Simulation summary

According to HSE06, an O vacancy near the interface of amorphous Al2O3 on amorphous SiO2 (5.2 Å into the amorphous Al2O3 from interface 1, at a site bonded to 4 Al) (remark: one site in one model; a metastable level; the glass itself may hold the carrier; not converged with the cell's size; this method missed its lab check) has a trap energy E_T − E_V for the -1/-2 transition, with respect to the a-Al2O3 valence band of 4.76 eV, a (-1/-2) charge transition level below the CBM of amorphous Al2O3 of 0.67 eV, a trap energy E_T − E_V for the -1/-2 transition, with respect to the a-SiO2 valence band of 5.28 eV and a (-1/-2) charge transition level below the CBM of amorphous SiO2 of 2.19 eV.